DFT results

With DFT-PBE, we obtain for TiTaNb₅Ru₇ [Amm2, #38] (under uniaxial strain of -1% in the [100] direction) a volume per atom of 15.8 Å³ per atom.
Calculations on cubic perovskite CsCaF₃ [Pm-3m, #221] with GW (G₀W₀@PBE) yield a theoretical E_g^dir of 10.45 eV.
With PBE+D3(BJ), we obtain for GeSiC₂ [P-6m2, #187] (ε_biax = +0.75% in the (0001) plane) a static k value of 15.8.
Calculations on SnC [P6₃mc, #186] (under uniaxial strain of -1.5% in the [1-100] direction) with DFT-PBEsol yield a ⟨ε_⊥⟩ of 0.329 %.
With DFT-PBE, we obtain for Ni₂SiO₄ spinel (antiferromagnetic order between adjacent (001) planes) a theoretical density of 5.188 g/cm^3 and a mean nearest-neighbour distance of 1.790 Å. In the lab, Ni2SiO4 (spinel, Fd-3m) shows a density of 5.35 g/cm³.
With DFT-PBE, we obtain for a 2D form of InSe an electron affinity χ of 4.38 eV.
Calculations on SrTiO₃ [Amm2, #38] (ε_biax = -2% in the (010) plane) with MACE-MPA-0 (machine-learned potential) yield a ΔE vs. the undeformed cell of 10.50 meV atom⁻¹ and a mean in-plane stress (negative in compression) of -7.113 GPa.
With DFT (LDA), we obtain for Ti3V2CN4 [R-3m] (+1.2% uniaxial strain along [11-20]) a c lattice constant of 35.64 Å, a theoretical density of 5.856 g/cm^3, a mean nearest-neighbour distance of 2.059 Å, a shortest C nearest-neighbour distance of 2.027 Å, a d_max from C to its first coordination shell of 2.035 Å and a ⟨ε_⊥⟩ of -0.299 %.